Calculated properties

* cubic CuRh2Ta [No. 225]: r2SCAN bare Drude plasma energy 3.57 eV, lowest plasmon frequency 14.34 eV, solar-weighted absorptance of an optically thick sample 43 %, daylight transmittance of a 10 nm film 23 %, ⟨ε2^inter⟩ (800–2500 nm) 43
* tetragonal Mo4VTi [No. 123]: r2SCAN bare Drude plasma energy 6.51 eV, minimum Drude plasma frequency over polarization directions 5.29 eV, lowest plasmon frequency 11.16 eV, plasmonic FOM (−Re ε/Im ε) at 633 nm 0.03, solar-weighted absorptance of an optically thick sample 34 %, daylight transmittance of a 10 nm film 14 %
* tetragonal Ga6ZnLa [No. 123]: r2SCAN bare Drude plasma energy 6.07 eV, minimum Drude plasma frequency over polarization directions 3.19 eV, lowest plasmon frequency 13.90 eV, plasmonic FOM (−Re ε/Im ε) at 633 nm 0.10, solar-weighted absorptance of an optically thick sample 32 %, daylight transmittance of a 10 nm film 18 %
* hexagonal Ru3ZrB2 [No. 191]: r2SCAN bare Drude plasma energy 5.05 eV, minimum Drude plasma frequency over polarization directions 4.08 eV, lowest plasmon frequency 9.92 eV, solar-weighted absorptance of an optically thick sample 42 %, daylight transmittance of a 10 nm film 21 %, energy width ΔE of the hyperbolic window 0.00 eV
* trigonal Al6PtLa2 [No. 164]: r2SCAN bare Drude plasma energy 3.68 eV, minimum Drude plasma frequency over polarization directions 3.14 eV, lowest plasmon frequency 14.00 eV, plasmonic FOM (−Re ε/Im ε) at 633 nm 0.14, solar-weighted absorptance of an optically thick sample 39 %, daylight transmittance of a 10 nm film 21 %
* orthorhombic Rh2Y7S2 [No. 44]: r2SCAN bare Drude plasma energy 1.48 eV, minimum Drude plasma frequency over polarization directions 0.83 eV, lowest plasmon frequency 14.57 eV, plasmonic FOM (−Re ε/Im ε) at 633 nm 0.05, solar-weighted absorptance of an optically thick sample 50 %, daylight transmittance of a 10 nm film 42 %
* orthorhombic Ag6MgCa [No. 25]: r2SCAN bare Drude plasma energy 6.25 eV, minimum Drude plasma frequency over polarization directions 5.58 eV, lowest plasmon frequency 8.88 eV, plasmonic FOM (−Re ε/Im ε) at 633 nm 2.8, solar-weighted absorptance of an optically thick sample 16 %, daylight transmittance of a 10 nm film 44 %
* Ba2NiAgN [P4/mmm]: r2SCAN bare Drude plasma energy 3.34 eV, minimum Drude plasma frequency over polarization directions 2.89 eV, lowest plasmon frequency 6.77 eV, solar-weighted absorptance of an optically thick sample 53 %, daylight transmittance of a 10 nm film 44 %, energy width ΔE of the hyperbolic window 0.00 eV
* trigonal Zn2PdSc3 [No. 164]: r2SCAN bare Drude plasma energy 4.51 eV, minimum Drude plasma frequency over polarization directions 4.06 eV, lowest plasmon frequency 13.03 eV, plasmonic FOM (−Re ε/Im ε) at 633 nm 0.13, solar-weighted absorptance of an optically thick sample 44 %, daylight transmittance of a 10 nm film 41 %
* orthorhombic Zn2Ca [No. 74]: r2SCAN bare Drude plasma energy 4.69 eV, minimum Drude plasma frequency over polarization directions 4.20 eV, plasmonic FOM (−Re ε/Im ε) at 633 nm 0.58, solar-weighted absorptance of an optically thick sample 32 %, daylight transmittance of a 10 nm film 26 %, ⟨ε2^inter⟩ (800–2500 nm) 37
* monoclinic Sn5Ga2Ca4 [No. 10]: r2SCAN bare Drude plasma energy 4.76 eV, minimum Drude plasma frequency over polarization directions 2.94 eV, lowest plasmon frequency 13.14 eV, plasmonic FOM (−Re ε/Im ε) at 633 nm 0.66, solar-weighted absorptance of an optically thick sample 29 %, daylight transmittance of a 10 nm film 24 %
* monoclinic GaNi4Ta [No. 12]: r2SCAN bare Drude plasma energy 3.42 eV, minimum Drude plasma frequency over polarization directions 2.99 eV, lowest plasmon frequency 16.86 eV, solar-weighted absorptance of an optically thick sample 44 %, daylight transmittance of a 10 nm film 24 %, energy width ΔE of the hyperbolic window 0.00 eV
* cubic Ag6YO8Cl [No. 225]: r2SCAN bare Drude plasma energy 2.25 eV, lowest plasmon frequency 3.73 eV, spectral width of the transmission window above the plasmon 0.00 eV, solar-weighted absorptance of an optically thick sample 70 %, daylight transmittance of a 10 nm film 56 %, ⟨ε2^inter⟩ (800–2500 nm) 4.1
* monoclinic Pd8NbTa2 [No. 12]: r2SCAN bare Drude plasma energy 2.65 eV, minimum Drude plasma frequency over polarization directions 2.06 eV, lowest plasmon frequency 10.13 eV, solar-weighted absorptance of an optically thick sample 43 %, daylight transmittance of a 10 nm film 16 %, energy width ΔE of the hyperbolic window 0.00 eV
* PdTe [Fm-3m]: r2SCAN bare Drude plasma energy 8.57 eV, lowest plasmon frequency 16.16 eV, plasmonic FOM (−Re ε/Im ε) at 633 nm 5.0, solar-weighted absorptance of an optically thick sample 17 %, daylight transmittance of a 10 nm film 58 %, ⟨ε2^inter⟩ (800–2500 nm) 22
* orthorhombic Ni2CoTi6 [No. 38]: r2SCAN bare Drude plasma energy 2.23 eV, minimum Drude plasma frequency over polarization directions 2.02 eV, lowest plasmon frequency 15.39 eV, solar-weighted absorptance of an optically thick sample 43 %, daylight transmittance of a 10 nm film 19 %, energy width ΔE of the hyperbolic window 0.00 eV
* monoclinic V8CN2 [No. 12]: r2SCAN bare Drude plasma energy 3.07 eV, minimum Drude plasma frequency over polarization directions 2.76 eV, lowest plasmon frequency 20.31 eV, solar-weighted absorptance of an optically thick sample 40 %, daylight transmittance of a 10 nm film 16 %, energy width ΔE of the hyperbolic window 0.00 eV
* cubic Ga12NiLu4 [No. 229]: r2SCAN bare Drude plasma energy 3.42 eV, lowest plasmon frequency 14.63 eV, plasmonic FOM (−Re ε/Im ε) at 633 nm 0.19, solar-weighted absorptance of an optically thick sample 31 %, daylight transmittance of a 10 nm film 13 %, ⟨ε2^inter⟩ (800–2500 nm) 69
* tetragonal Cu2TaTiSi4 [No. 99]: r2SCAN bare Drude plasma energy 3.08 eV, minimum Drude plasma frequency over polarization directions 1.66 eV, lowest plasmon frequency 19.41 eV, solar-weighted absorptance of an optically thick sample 46 %, daylight transmittance of a 10 nm film 20 %, energy width ΔE of the hyperbolic window 0.00 eV
* orthorhombic AgY4Se3 [No. 65]: r2SCAN bare Drude plasma energy 3.13 eV, minimum Drude plasma frequency over polarization directions 2.90 eV, plasmonic FOM (−Re ε/Im ε) at 633 nm 0.09, solar-weighted absorptance of an optically thick sample 51 %, daylight transmittance of a 10 nm film 45 %, ⟨ε2^inter⟩ (800–2500 nm) 23
* hexagonal SnMgSc4C2 [No. 187]: r2SCAN bare Drude plasma energy 3.12 eV, minimum Drude plasma frequency over polarization directions 0.49 eV, lowest plasmon frequency 12.97 eV, plasmonic FOM (−Re ε/Im ε) at 633 nm 0.10, solar-weighted absorptance of an optically thick sample 47 %, daylight transmittance of a 10 nm film 38 %
* orthorhombic Al4Ag [No. 71]: r2SCAN bare Drude plasma energy 9.89 eV, minimum Drude plasma frequency over polarization directions 9.03 eV, lowest plasmon frequency 15.45 eV, plasmonic FOM (−Re ε/Im ε) at 633 nm 1.1, solar-weighted absorptance of an optically thick sample 15 %, daylight transmittance of a 10 nm film 11 %
* tetragonal Ga16Co3Er4 [No. 123]: r2SCAN bare Drude plasma energy 2.76 eV, minimum Drude plasma frequency over polarization directions 1.59 eV, lowest plasmon frequency 14.91 eV, solar-weighted absorptance of an optically thick sample 41 %, daylight transmittance of a 10 nm film 15 %, energy width ΔE of the hyperbolic window 0.00 eV
* tetragonal Al5La4Sr [No. 123]: r2SCAN bare Drude plasma energy 3.02 eV, minimum Drude plasma frequency over polarization directions 2.57 eV, lowest plasmon frequency 11.83 eV, plasmonic FOM (−Re ε/Im ε) at 633 nm 0.19, solar-weighted absorptance of an optically thick sample 39 %, daylight transmittance of a 10 nm film 18 %